Relaxed structures from a DFT study of these cases:
- H2 adsorbed on AlN(0001), with NH2 on three in four of the top Al atoms and NH3 on the rest, carrying the product of Mo(C6H6)2 → Mo(C6H6)* + C6H6
- the reaction Mo(C6H6)* + H2 → Mo(H2)* + C6H6 (with the co-reactant's H-H bond parted) on AlN(0001), with NH2 on three in four of the top Al atoms and NH3 on the rest, carrying the product of Mo(C6H6)2 → Mo(C6H6)* + C6H6
- the reaction Mo(C6H6)* + H2 → MoH(C6H6·H)* on AlN(0001), with NH2 on three in four of the top Al atoms and NH3 on the rest, carrying the product of Mo(C6H6)2 → Mo(C6H6)* + C6H6

They can include metastable forms and reference structures, such as a clean host or a free molecule. Learned potentials proposed many of the starting structures, and made any amorphous part.

A slab (Al48C6H44MoN60), relaxed in r2SCAN+rVV10 with the first 57 atoms held:
159
Lattice="10.7517 0 0 -5.3759 9.3113 0 0 0 30" pbc="T T F"
H 1.787 0.009 6
H -0.886 1.552 6
H 1.786 3.095 6
H 7.163 3.113 6
H 4.49 4.656 6
H 1.787 6.216 6
H 7.163 6.199 6
H -0.885 7.759 6
H 1.787 9.303 6
N 7.169 0.002 7.022
N 4.48 1.552 7.023
N 9.854 1.552 7.022
N 1.793 3.106 7.022
N 7.169 3.103 7.022
N -0.896 4.656 7.023
N 4.478 4.656 7.022
N -3.583 6.209 7.023
N 1.793 6.206 7.022
N -0.897 7.76 7.023
N 4.48 7.759 7.023
N -3.583 9.31 7.023
Al 3.621 0.063 7.587
Al 0.896 1.552 7.617
Al 6.199 1.552 7.587
Al 3.62 3.041 7.587
Al -1.755 3.167 7.587
Al 0.823 4.656 7.587
Al 6.272 4.656 7.617
Al -1.755 6.144 7.587
Al 3.62 6.271 7.587
Al 0.896 7.76 7.617
Al 6.199 7.759 7.587
Al 3.621 9.248 7.587
N 3.584 0 9.482
N 8.96 0 9.482
N 0.896 1.552 9.482
N 6.272 1.552 9.482
N -1.792 3.104 9.482
N 3.584 3.104 9.482
N 0.896 4.656 9.482
N 6.272 4.656 9.482
N -1.792 6.207 9.482
N 3.584 6.207 9.482
N -4.48 7.759 9.482
N 0.896 7.759 9.482
Al 1.792 0 10.07
Al 7.168 0 10.07
Al -0.896 1.552 10.07
Al 4.48 1.552 10.07
Al 1.792 3.104 10.07
Al 7.168 3.104 10.07
Al -0.896 4.656 10.07
Al 4.48 4.656 10.07
Al -3.584 6.207 10.07
Al 1.792 6.207 10.07
Al -0.896 7.759 10.07
Al 4.48 7.759 10.07
N 1.791 0.002 11.961
N -0.892 1.552 11.963
N 4.476 1.551 11.969
N 1.791 3.102 11.961
N 7.163 3.111 11.964
N -0.894 4.66 11.971
N 4.481 4.654 11.968
N 1.792 6.21 11.964
N 7.166 6.205 11.967
N -0.894 7.76 11.962
N 4.483 7.755 11.973
N 1.789 9.306 11.964
Al 8.96 -0.001 12.542
Al 6.272 1.553 12.542
Al 8.958 3.105 12.541
Al 0.903 1.552 12.566
Al 3.579 3.106 12.562
Al 0.904 4.655 12.556
Al 6.268 4.661 12.575
Al -1.794 6.215 12.559
Al 3.58 6.201 12.562
Al -4.47 7.762 12.56
Al 0.892 7.754 12.57
Al -1.795 9.305 12.559
N 0.899 1.555 14.449
N 6.274 1.552 14.434
N -1.795 3.108 14.436
N 3.587 9.308 14.438
N 3.577 3.099 14.461
N 0.9 4.657 14.454
N 6.265 4.661 14.47
N -1.794 6.213 14.458
N 3.581 6.205 14.466
N -4.47 7.766 14.462
N 0.891 7.754 14.457
N -1.795 9.308 14.454
Al 7.171 0.006 15.02
Al 4.488 1.544 14.971
Al 9.848 1.556 15.014
Al 7.169 3.095 15.033
Al -0.897 4.653 14.953
Al 4.484 7.766 14.965
Al 1.791 0.016 15.074
Al 1.781 3.103 15.075
Al 4.478 4.646 15.075
Al 1.783 6.213 15.068
Al 7.165 6.205 15.068
Al -0.894 7.769 15.083
N 7.209 0.023 16.89
N 1.85 0.125 16.941
N 4.486 1.618 16.925
N 9.8 1.558 16.883
N 7.199 3.074 16.906
N 1.646 3.161 16.921
N 4.446 4.511 16.933
N -0.896 4.785 16.92
N 1.628 6.207 16.942
N 7.065 6.288 16.945
N 4.525 7.603 16.941
N -0.923 7.91 16.922
H 0.01 5.259 17.142
H 5.48 7.207 17.141
H 10.238 0.691 17.169
H 3.655 1.102 17.248
H -0.228 2.226 17.169
H 4.405 2.617 17.172
H 7.795 3.823 17.231
H -1.641 5.432 17.181
H 3.858 6.865 17.166
H 2.449 8.593 17.199
H 0.915 9.001 17.197
H 6.282 3.345 17.256
H 3.545 4.285 17.337
H -1.643 8.476 17.35
H 1.311 0.869 17.357
H 5.309 1.277 17.432
H 1.473 4.034 17.393
H -2.951 6.827 17.39
H 1.392 7.074 17.401
H -0.991 3.947 17.5
H 6.911 5.462 17.508
H 2.308 5.741 17.526
H -3.707 8.609 17.495
H 2.109 2.549 17.575
H 4.963 5.08 17.586
H -0.537 7.292 17.617
H 4.331 8.372 17.59
Mo 8.061 1.546 18.364
H 2.678 1.234 19.56
C 7.374 0.303 20.03
C 9.486 1.549 20.027
H -0.181 1.56 19.955
H 2.782 1.821 20.005
C 7.352 2.755 20.042
H 6.798 3.691 19.991
H 1.461 8.67 19.964
C 8.803 0.293 20.06
H 5.548 1.512 20.113
C 6.631 1.522 20.079
C 8.78 2.79 20.072
H -1.437 3.734 20.12
H 3.978 8.67 20.112

A slab (Al48C6H44MoN60), relaxed in r2SCAN+rVV10 with the first 57 atoms held:
159
Lattice="10.7517 0 0 -5.3759 9.3113 0 0 0 30" pbc="T T F"
H 1.787 0.009 6
H -0.886 1.552 6
H 1.786 3.095 6
H 7.163 3.113 6
H 4.49 4.656 6
H 1.787 6.216 6
H 7.163 6.199 6
H -0.885 7.759 6
H 1.787 9.303 6
N 7.169 0.002 7.022
N 4.48 1.552 7.023
N 9.854 1.552 7.022
N 1.793 3.106 7.022
N 7.169 3.103 7.022
N -0.896 4.656 7.023
N 4.478 4.656 7.022
N -3.583 6.209 7.023
N 1.793 6.206 7.022
N -0.897 7.76 7.023
N 4.48 7.759 7.023
N -3.583 9.31 7.023
Al 3.621 0.063 7.587
Al 0.896 1.552 7.617
Al 6.199 1.552 7.587
Al 3.62 3.041 7.587
Al -1.755 3.167 7.587
Al 0.823 4.656 7.587
Al 6.272 4.656 7.617
Al -1.755 6.144 7.587
Al 3.62 6.271 7.587
Al 0.896 7.76 7.617
Al 6.199 7.759 7.587
Al 3.621 9.248 7.587
N 3.584 0 9.482
N 8.96 0 9.482
N 0.896 1.552 9.482
N 6.272 1.552 9.482
N -1.792 3.104 9.482
N 3.584 3.104 9.482
N 0.896 4.656 9.482
N 6.272 4.656 9.482
N -1.792 6.207 9.482
N 3.584 6.207 9.482
N -4.48 7.759 9.482
N 0.896 7.759 9.482
Al 1.792 0 10.07
Al 7.168 0 10.07
Al -0.896 1.552 10.07
Al 4.48 1.552 10.07
Al 1.792 3.104 10.07
Al 7.168 3.104 10.07
Al -0.896 4.656 10.07
Al 4.48 4.656 10.07
Al -3.584 6.207 10.07
Al 1.792 6.207 10.07
Al -0.896 7.759 10.07
Al 4.48 7.759 10.07
N 1.791 0.002 11.961
N -0.892 1.552 11.963
N 4.476 1.552 11.969
N 1.791 3.102 11.961
N 7.163 3.111 11.964
N -0.894 4.66 11.971
N 4.481 4.654 11.968
N 1.792 6.21 11.964
N 7.166 6.205 11.966
N -0.893 7.76 11.962
N 4.483 7.755 11.973
N 1.789 9.306 11.963
Al 8.96 -0.001 12.542
Al 6.271 1.552 12.542
Al 8.958 3.105 12.541
Al 0.903 1.552 12.566
Al 3.579 3.106 12.562
Al 0.904 4.655 12.556
Al 6.268 4.661 12.575
Al -1.795 6.215 12.558
Al 3.58 6.201 12.562
Al -4.47 7.762 12.56
Al 0.892 7.754 12.569
Al -1.795 9.306 12.559
N 0.899 1.555 14.449
N 6.273 1.552 14.435
N -1.795 3.108 14.436
N 3.587 9.308 14.438
N 3.577 3.099 14.461
N 0.9 4.657 14.454
N 6.266 4.661 14.47
N -1.794 6.212 14.457
N 3.58 6.205 14.466
N -4.47 7.765 14.462
N 0.893 7.754 14.456
N -1.796 9.308 14.453
Al 7.172 0.005 15.021
Al 4.487 1.543 14.972
Al 9.848 1.556 15.015
Al 7.169 3.095 15.033
Al -0.897 4.653 14.953
Al 4.484 7.766 14.966
Al 1.79 0.015 15.075
Al 1.781 3.103 15.074
Al 4.478 4.646 15.075
Al 1.783 6.213 15.068
Al 7.165 6.206 15.069
Al -0.893 7.769 15.078
N 7.208 0.023 16.891
N 1.848 0.126 16.94
N 4.484 1.618 16.928
N 9.801 1.557 16.884
N 7.198 3.074 16.905
N 1.645 3.163 16.921
N 4.445 4.511 16.933
N -0.899 4.786 16.92
N 1.625 6.21 16.942
N 7.065 6.284 16.946
N 4.525 7.604 16.941
N -0.918 7.919 16.917
H 0.006 5.261 17.142
H 5.479 7.208 17.141
H 10.247 0.693 17.166
H -0.231 2.229 17.168
H 4.404 2.618 17.173
H 7.791 3.826 17.231
H -1.647 5.43 17.178
H 3.856 6.868 17.168
H 2.446 8.592 17.202
H 0.913 9.001 17.195
H 3.654 1.1 17.251
H 6.281 3.342 17.255
H 3.541 4.291 17.334
H -1.657 8.473 17.328
H 1.322 0.876 17.362
H 5.308 1.278 17.432
H 1.474 4.039 17.39
H -2.964 6.826 17.407
H 1.376 7.075 17.398
H -0.993 3.948 17.501
H 6.902 5.459 17.507
H 2.302 5.748 17.533
H -3.697 8.617 17.506
H 2.112 2.554 17.575
H 4.961 5.08 17.586
H -0.562 7.284 17.614
H 4.333 8.376 17.588
Mo 8.06 1.548 18.363
H -1.66 8.562 19.705
H -0.179 1.561 19.947
C 7.371 0.312 20.033
C 9.487 1.553 20.023
C 7.355 2.763 20.036
H 6.803 3.701 19.982
H 1.457 8.679 19.971
C 8.801 0.299 20.062
H 5.546 1.526 20.113
C 6.63 1.533 20.076
C 8.784 2.796 20.065
H -1.432 3.739 20.111
H 3.974 8.675 20.117
H -2.115 8.39 20.267

A slab (Al48C6H42MoN60, net moment 1 μB), relaxed in r2SCAN+rVV10 with the first 57 atoms held:
157
Lattice="10.7517 0 0 -5.3759 9.3113 0 0 0 30" pbc="T T F"
H 1.787 0.009 6
H -0.886 1.552 6
H 1.786 3.095 6
H 7.163 3.113 6
H 4.49 4.656 6
H 1.787 6.216 6
H 7.163 6.199 6
H -0.885 7.759 6
H 1.787 9.303 6
N 7.169 0.002 7.022
N 4.48 1.552 7.023
N 9.854 1.552 7.022
N 1.793 3.106 7.022
N 7.169 3.103 7.022
N -0.896 4.656 7.023
N 4.478 4.656 7.022
N -3.583 6.209 7.023
N 1.793 6.206 7.022
N -0.897 7.76 7.023
N 4.48 7.759 7.023
N -3.583 9.31 7.023
Al 3.621 0.063 7.587
Al 0.896 1.552 7.617
Al 6.199 1.552 7.587
Al 3.62 3.041 7.587
Al -1.755 3.167 7.587
Al 0.823 4.656 7.587
Al 6.272 4.656 7.617
Al -1.755 6.144 7.587
Al 3.62 6.271 7.587
Al 0.896 7.76 7.617
Al 6.199 7.759 7.587
Al 3.621 9.248 7.587
N 3.584 0 9.482
N 8.96 0 9.482
N 0.896 1.552 9.482
N 6.272 1.552 9.482
N -1.792 3.104 9.482
N 3.584 3.104 9.482
N 0.896 4.656 9.482
N 6.272 4.656 9.482
N -1.792 6.207 9.482
N 3.584 6.207 9.482
N -4.48 7.759 9.482
N 0.896 7.759 9.482
Al 1.792 0 10.07
Al 7.168 0 10.07
Al -0.896 1.552 10.07
Al 4.48 1.552 10.07
Al 1.792 3.104 10.07
Al 7.168 3.104 10.07
Al -0.896 4.656 10.07
Al 4.48 4.656 10.07
Al -3.584 6.207 10.07
Al 1.792 6.207 10.07
Al -0.896 7.759 10.07
Al 4.48 7.759 10.07
N 1.791 0.002 11.961
N -0.891 1.552 11.963
N 4.476 1.551 11.969
N 1.791 3.102 11.961
N 7.163 3.111 11.964
N -0.894 4.66 11.971
N 4.481 4.655 11.967
N 1.792 6.21 11.964
N 7.166 6.205 11.966
N -0.894 7.759 11.962
N 4.484 7.755 11.973
N 1.789 9.306 11.964
Al 6.271 1.553 12.542
Al 8.958 3.105 12.541
Al 3.584 9.31 12.542
Al 0.903 1.552 12.566
Al 3.579 3.106 12.562
Al 0.904 4.655 12.556
Al 6.268 4.661 12.575
Al -1.795 6.215 12.559
Al 3.58 6.201 12.562
Al -4.47 7.762 12.56
Al 0.892 7.753 12.57
Al -1.795 9.305 12.559
N 0.9 1.555 14.448
N 6.273 1.552 14.435
N -1.795 3.108 14.436
N 3.587 9.308 14.438
N 3.577 3.099 14.46
N 0.9 4.657 14.454
N 6.266 4.661 14.469
N -1.794 6.212 14.458
N 3.58 6.205 14.466
N -4.47 7.766 14.462
N 0.891 7.754 14.457
N -1.795 9.308 14.454
Al 7.171 0.005 15.019
Al 4.487 1.543 14.972
Al 9.849 1.556 15.013
Al 7.169 3.096 15.032
Al -0.897 4.653 14.954
Al 4.484 7.766 14.966
Al 1.791 0.016 15.076
Al 1.781 3.102 15.074
Al 4.478 4.647 15.075
Al 1.784 6.213 15.069
Al 7.165 6.205 15.07
Al -0.894 7.769 15.083
N 7.209 0.02 16.888
N 1.852 0.128 16.941
N 4.484 1.619 16.928
N 9.805 1.558 16.881
N 7.198 3.076 16.905
N 1.645 3.164 16.921
N 4.445 4.512 16.933
N -0.899 4.784 16.921
N 1.629 6.209 16.942
N 7.067 6.287 16.946
N 4.525 7.607 16.941
N -0.922 7.911 16.922
H 0.006 5.254 17.146
H 5.479 7.215 17.143
H 10.252 0.694 17.164
H 3.653 1.101 17.249
H -0.227 2.231 17.164
H 4.401 2.619 17.171
H 7.782 3.835 17.228
H -1.644 5.432 17.18
H 3.859 6.868 17.17
H 2.439 8.581 17.192
H 0.912 9.004 17.193
H 6.277 3.339 17.252
H 3.544 4.293 17.338
H -1.643 8.478 17.347
H 1.321 0.875 17.364
H 5.307 1.28 17.434
H 1.478 4.041 17.387
H -2.954 6.83 17.395
H 1.375 7.071 17.402
H -0.998 3.945 17.5
H 6.904 5.469 17.515
H 2.307 5.749 17.534
H -3.694 8.616 17.503
H 2.11 2.555 17.576
H 4.966 5.078 17.585
H -0.545 7.289 17.618
H 4.328 8.379 17.587
Mo 8.063 1.545 18.354
H -0.175 1.575 19.933
H 1.481 8.659 19.947
C 7.387 0.296 20.015
C 8.816 0.296 20.043
C 9.491 1.556 20.01
C 7.348 2.748 20.031
H 6.787 3.681 19.98
H 5.55 1.493 20.101
C 6.635 1.51 20.065
C 8.776 2.793 20.059
H -1.447 3.741 20.107
H 3.998 8.676 20.092

A slab (Al48C6H44MoN60), relaxed in r2SCAN+rVV10 with the first 57 atoms held:
159
Lattice="10.7517 0 0 -5.3759 9.3113 0 0 0 30" pbc="T T F"
H 1.787 0.009 6
H -0.886 1.552 6
H 1.786 3.095 6
H 7.163 3.113 6
H 4.49 4.656 6
H 1.787 6.216 6
H 7.163 6.199 6
H -0.885 7.759 6
H 1.787 9.303 6
N 7.169 0.002 7.022
N 4.48 1.552 7.023
N 9.854 1.552 7.022
N 1.793 3.106 7.022
N 7.169 3.103 7.022
N -0.896 4.656 7.023
N 4.478 4.656 7.022
N -3.583 6.209 7.023
N 1.793 6.206 7.022
N -0.897 7.76 7.023
N 4.48 7.759 7.023
N -3.583 9.31 7.023
Al 3.621 0.063 7.587
Al 0.896 1.552 7.617
Al 6.199 1.552 7.587
Al 3.62 3.041 7.587
Al -1.755 3.167 7.587
Al 0.823 4.656 7.587
Al 6.272 4.656 7.617
Al -1.755 6.144 7.587
Al 3.62 6.271 7.587
Al 0.896 7.76 7.617
Al 6.199 7.759 7.587
Al 3.621 9.248 7.587
N 3.584 0 9.482
N 8.96 0 9.482
N 0.896 1.552 9.482
N 6.272 1.552 9.482
N -1.792 3.104 9.482
N 3.584 3.104 9.482
N 0.896 4.656 9.482
N 6.272 4.656 9.482
N -1.792 6.207 9.482
N 3.584 6.207 9.482
N -4.48 7.759 9.482
N 0.896 7.759 9.482
Al 1.792 0 10.07
Al 7.168 0 10.07
Al -0.896 1.552 10.07
Al 4.48 1.552 10.07
Al 1.792 3.104 10.07
Al 7.168 3.104 10.07
Al -0.896 4.656 10.07
Al 4.48 4.656 10.07
Al -3.584 6.207 10.07
Al 1.792 6.207 10.07
Al -0.896 7.759 10.07
Al 4.48 7.759 10.07
N 1.79 0.002 11.96
N -0.891 1.551 11.962
N 4.476 1.551 11.968
N 1.79 3.101 11.959
N 7.164 3.111 11.962
N -0.893 4.66 11.969
N 4.483 4.655 11.966
N 1.793 6.21 11.962
N 7.166 6.205 11.965
N -0.893 7.76 11.96
N 4.483 7.757 11.974
N 1.791 9.305 11.964
Al 8.961 0 12.55
Al 6.272 1.552 12.54
Al -1.793 3.104 12.54
Al 0.901 1.552 12.569
Al 3.579 3.107 12.559
Al 0.905 4.655 12.554
Al 6.269 4.661 12.576
Al -1.794 6.216 12.558
Al 3.581 6.202 12.563
Al -4.471 7.762 12.562
Al 0.892 7.754 12.571
Al -1.796 9.305 12.558
N 6.271 1.551 14.431
N -1.793 3.108 14.433
N 0.902 4.658 14.45
N 8.962 0.001 14.45
N 0.898 1.556 14.452
N 3.577 3.101 14.455
N 6.27 4.657 14.471
N -1.793 6.214 14.454
N 3.582 6.205 14.465
N -4.47 7.763 14.462
N 0.892 7.755 14.458
N -1.797 9.306 14.45
Al -0.895 4.655 14.948
Al 7.167 0.006 15.027
Al 4.483 1.544 14.963
Al -0.902 1.561 15.03
Al 7.173 3.088 15.028
Al 4.484 7.766 14.978
Al 1.789 0.014 15.076
Al 1.782 3.105 15.073
Al 4.48 4.646 15.073
Al 1.785 6.213 15.068
Al 7.168 6.203 15.072
Al -0.895 7.769 15.083
N 7.167 0.031 16.897
N 1.855 0.126 16.941
N 4.469 1.609 16.913
N 9.804 1.606 16.901
N 7.205 3.056 16.906
N 1.663 3.166 16.917
N 4.457 4.498 16.931
N -0.893 4.781 16.91
N 1.626 6.201 16.94
N 7.094 6.268 16.945
N 4.521 7.603 16.937
N -0.922 7.906 16.922
H 0.011 5.257 17.136
H 3.881 6.838 17.149
H 10.186 0.73 17.233
H 3.63 1.095 17.226
H -0.201 2.255 17.176
H 4.398 2.606 17.17
H 6.275 3.326 17.225
H 7.772 3.839 17.204
H -1.646 5.418 17.173
H 5.476 7.238 17.151
H 2.413 8.62 17.235
H 0.87 8.994 17.186
H 3.551 4.268 17.325
H 1.269 0.831 17.362
H 5.29 1.251 17.404
H 1.481 4.025 17.41
H -2.932 6.806 17.407
H 1.416 7.073 17.403
H -1.636 8.469 17.363
H -0.984 3.933 17.471
H 6.883 5.471 17.526
H 2.311 5.729 17.513
H -3.672 8.596 17.481
H 2.079 2.517 17.567
H 4.952 5.089 17.582
H -0.525 7.284 17.608
H 4.276 8.354 17.617
Mo 8.059 1.52 18.368
H 8.966 0.028 18.684
H 6.597 3.94 19.513
H 5.338 1.814 19.712
C 7.132 3.037 19.808
H -1.683 4.029 19.813
C 6.414 1.815 19.872
C 8.544 3.081 19.92
C 7.168 0.636 20.167
C 9.205 1.847 20.21
H 1.256 9.001 20.206
H -0.461 1.857 20.287
C 8.415 0.826 21.021
H 3.595 9.201 21.075
H 8.196 1.156 22.051

A slab (Al48C6H44MoN60), relaxed in r2SCAN+rVV10 with the first 57 atoms held:
159
Lattice="10.7517 0 0 -5.3759 9.3113 0 0 0 30" pbc="T T F"
H 1.787 0.009 6
H -0.886 1.552 6
H 1.786 3.095 6
H 7.163 3.113 6
H 4.49 4.656 6
H 1.787 6.216 6
H 7.163 6.199 6
H -0.885 7.759 6
H 1.787 9.303 6
N 7.169 0.002 7.022
N 4.48 1.552 7.023
N 9.854 1.552 7.022
N 1.793 3.106 7.022
N 7.169 3.103 7.022
N -0.896 4.656 7.023
N 4.478 4.656 7.022
N -3.583 6.209 7.023
N 1.793 6.206 7.022
N -0.897 7.76 7.023
N 4.48 7.759 7.023
N -3.583 9.31 7.023
Al 3.621 0.063 7.587
Al 0.896 1.552 7.617
Al 6.199 1.552 7.587
Al 3.62 3.041 7.587
Al -1.755 3.167 7.587
Al 0.823 4.656 7.587
Al 6.272 4.656 7.617
Al -1.755 6.144 7.587
Al 3.62 6.271 7.587
Al 0.896 7.76 7.617
Al 6.199 7.759 7.587
Al 3.621 9.248 7.587
N 3.584 0 9.482
N 8.96 0 9.482
N 0.896 1.552 9.482
N 6.272 1.552 9.482
N -1.792 3.104 9.482
N 3.584 3.104 9.482
N 0.896 4.656 9.482
N 6.272 4.656 9.482
N -1.792 6.207 9.482
N 3.584 6.207 9.482
N -4.48 7.759 9.482
N 0.896 7.759 9.482
Al 1.792 0 10.07
Al 7.168 0 10.07
Al -0.896 1.552 10.07
Al 4.48 1.552 10.07
Al 1.792 3.104 10.07
Al 7.168 3.104 10.07
Al -0.896 4.656 10.07
Al 4.48 4.656 10.07
Al -3.584 6.207 10.07
Al 1.792 6.207 10.07
Al -0.896 7.759 10.07
Al 4.48 7.759 10.07
N 1.791 0.002 11.961
N -0.891 1.552 11.963
N 4.476 1.551 11.969
N 1.791 3.102 11.961
N 7.163 3.111 11.964
N -0.894 4.66 11.971
N 4.481 4.654 11.967
N 1.792 6.21 11.964
N 7.166 6.205 11.966
N -0.894 7.76 11.962
N 4.483 7.755 11.973
N 1.789 9.306 11.964
Al 6.271 1.552 12.542
Al 8.958 3.105 12.54
Al 3.584 9.31 12.542
Al 0.903 1.552 12.566
Al 3.579 3.106 12.562
Al 0.904 4.655 12.556
Al 6.267 4.661 12.574
Al -1.794 6.215 12.559
Al 3.58 6.201 12.562
Al -4.47 7.762 12.56
Al 0.892 7.754 12.57
Al -1.795 9.306 12.559
N 0.9 1.555 14.449
N 6.273 1.552 14.435
N -1.795 3.109 14.436
N 3.587 9.308 14.438
N 3.577 3.099 14.461
N 0.9 4.657 14.454
N 6.265 4.661 14.469
N -1.794 6.213 14.458
N 3.581 6.205 14.466
N -4.47 7.766 14.461
N 0.891 7.754 14.457
N -1.796 9.308 14.454
Al 7.171 0.005 15.02
Al 4.487 1.543 14.973
Al 9.848 1.556 15.014
Al 7.169 3.096 15.031
Al -0.897 4.653 14.954
Al 4.484 7.766 14.966
Al 1.791 0.016 15.076
Al 1.781 3.103 15.075
Al 4.478 4.646 15.075
Al 1.784 6.213 15.068
Al 7.165 6.205 15.068
Al -0.894 7.769 15.083
N 7.209 0.021 16.889
N 1.852 0.127 16.941
N 4.485 1.617 16.928
N 9.801 1.558 16.883
N 7.197 3.077 16.903
N 1.646 3.162 16.921
N 4.445 4.511 16.932
N -0.896 4.785 16.921
N 1.629 6.207 16.942
N 7.066 6.287 16.945
N 4.527 7.604 16.941
N -0.922 7.908 16.922
H 0.01 5.257 17.143
H 5.483 7.21 17.14
H 10.241 0.692 17.169
H 3.653 1.101 17.249
H -0.228 2.228 17.168
H 4.404 2.617 17.172
H 7.789 3.829 17.228
H -1.64 5.433 17.182
H 3.862 6.865 17.169
H 2.448 8.59 17.197
H 0.915 9 17.195
H 6.279 3.345 17.252
H 3.544 4.285 17.336
H 1.31 0.865 17.365
H 5.307 1.277 17.434
H 1.476 4.033 17.397
H -2.951 6.826 17.392
H 1.392 7.072 17.404
H -1.638 8.477 17.353
H -0.992 3.947 17.5
H 6.906 5.465 17.51
H 2.309 5.739 17.525
H -3.688 8.611 17.499
H 2.104 2.543 17.573
H 4.963 5.078 17.587
H -0.534 7.291 17.616
H 4.333 8.374 17.59
Mo 8.058 1.549 18.357
C 7.377 0.304 20.021
H -0.184 1.581 19.95
C 9.482 1.563 20.018
C 7.339 2.755 20.029
H 6.779 3.688 19.972
H 1.47 8.667 19.959
C 8.807 0.302 20.051
H 5.542 1.501 20.11
C 6.626 1.518 20.066
C 8.768 2.8 20.063
H -1.456 3.746 20.119
H 3.988 8.683 20.106
H 8.087 1.627 22.804
H 8.12 1.61 23.547

A slab (Al48C6H44MoN60), relaxed in r2SCAN+rVV10 with the first 57 atoms held:
159
Lattice="10.7517 0 0 -5.3759 9.3113 0 0 0 30" pbc="T T F"
H 1.787 0.009 6
H -0.886 1.552 6
H 1.786 3.095 6
H 7.163 3.113 6
H 4.49 4.656 6
H 1.787 6.216 6
H 7.163 6.199 6
H -0.885 7.759 6
H 1.787 9.303 6
N 7.169 0.002 7.022
N 4.48 1.552 7.023
N 9.854 1.552 7.022
N 1.793 3.106 7.022
N 7.169 3.103 7.022
N -0.896 4.656 7.023
N 4.478 4.656 7.022
N -3.583 6.209 7.023
N 1.793 6.206 7.022
N -0.897 7.76 7.023
N 4.48 7.759 7.023
N -3.583 9.31 7.023
Al 3.621 0.063 7.587
Al 0.896 1.552 7.617
Al 6.199 1.552 7.587
Al 3.62 3.041 7.587
Al -1.755 3.167 7.587
Al 0.823 4.656 7.587
Al 6.272 4.656 7.617
Al -1.755 6.144 7.587
Al 3.62 6.271 7.587
Al 0.896 7.76 7.617
Al 6.199 7.759 7.587
Al 3.621 9.248 7.587
N 3.584 0 9.482
N 8.96 0 9.482
N 0.896 1.552 9.482
N 6.272 1.552 9.482
N -1.792 3.104 9.482
N 3.584 3.104 9.482
N 0.896 4.656 9.482
N 6.272 4.656 9.482
N -1.792 6.207 9.482
N 3.584 6.207 9.482
N -4.48 7.759 9.482
N 0.896 7.759 9.482
Al 1.792 0 10.07
Al 7.168 0 10.07
Al -0.896 1.552 10.07
Al 4.48 1.552 10.07
Al 1.792 3.104 10.07
Al 7.168 3.104 10.07
Al -0.896 4.656 10.07
Al 4.48 4.656 10.07
Al -3.584 6.207 10.07
Al 1.792 6.207 10.07
Al -0.896 7.759 10.07
Al 4.48 7.759 10.07
N 1.791 0.002 11.965
N 4.474 1.548 11.968
N -0.891 1.552 11.965
N 1.788 3.102 11.962
N 7.162 3.107 11.963
N -0.895 4.661 11.97
N 4.483 4.655 11.961
N -3.582 6.206 11.964
N 1.791 6.211 11.961
N -0.893 7.76 11.965
N 4.485 7.757 11.971
N 1.791 9.306 11.965
Al 6.268 1.549 12.542
Al -1.794 3.107 12.539
Al 3.586 9.31 12.546
Al 0.902 1.551 12.569
Al 3.58 3.107 12.552
Al 0.902 4.659 12.556
Al 6.27 4.662 12.566
Al -1.793 6.215 12.567
Al 3.582 6.203 12.555
Al -4.47 7.759 12.565
Al 0.893 7.755 12.572
Al -1.797 9.303 12.567
N 6.264 1.544 14.437
N 3.581 3.104 14.443
N 8.953 3.111 14.433
N 3.583 6.206 14.449
N 3.591 9.31 14.447
N 0.896 1.556 14.459
N 0.898 4.661 14.453
N 6.27 4.658 14.454
N -1.791 6.214 14.468
N -4.469 7.756 14.464
N 0.898 7.758 14.461
N -1.8 9.303 14.468
Al 7.174 0.006 15.025
Al 4.475 1.546 14.98
Al 9.845 1.564 15.014
Al 7.162 3.091 15.01
Al -0.902 4.656 14.975
Al 4.488 7.759 14.973
Al 1.783 0.011 15.088
Al 1.789 3.105 15.052
Al 4.485 4.651 15.052
Al 1.79 6.214 15.068
Al 7.167 6.192 15.087
Al -0.883 7.765 15.095
N 7.207 0.041 16.897
N 4.401 1.64 16.936
N 9.797 1.574 16.887
N 7.148 3.081 16.881
N 1.701 3.181 16.923
N -0.807 4.591 16.94
N 4.456 4.555 16.921
N 1.882 6.227 16.937
N 4.499 7.612 16.946
N -0.92 7.815 16.945
N 1.857 0.026 16.959
N -3.572 6.288 16.955
H 0.146 4.204 17.142
H 10.246 0.716 17.18
H 3.565 1.105 17.225
H 4.269 2.646 17.165
H 6.193 3.125 17.216
H 7.504 3.986 17.167
H 3.737 6.946 17.165
H 5.416 7.19 17.189
H 2.427 8.615 17.248
H 0.907 9.059 17.214
H -0.322 2.272 17.262
H 2.495 3.648 17.346
H 3.687 5.079 17.326
H -0.881 5.538 17.31
H -2.69 6.679 17.285
H 1.692 2.283 17.387
H 5.274 4.881 17.414
H 1.493 7.003 17.448
H -3.574 8.404 17.356
H -1.566 8.417 17.436
H 1.227 0.581 17.518
H 5.204 1.321 17.486
H -1.45 3.99 17.473
H 1.649 5.393 17.458
H 6.918 5.586 17.63
H -0.255 7.444 17.604
H 4.348 8.41 17.568
Mo 8.041 1.601 18.357
H 3.728 3.588 19.497
C 7.41 0.355 20.046
C 9.461 1.695 20.018
H -0.206 1.757 19.953
C 7.273 2.802 20.02
C 8.698 2.903 20.044
H 6.676 3.71 19.958
H 1.543 8.696 20.002
C 8.836 0.411 20.075
H 5.528 1.479 20.117
C 6.61 1.539 20.072
H 3.32 3.408 20.092
H -1.562 3.87 20.079
H 4.052 8.814 20.139
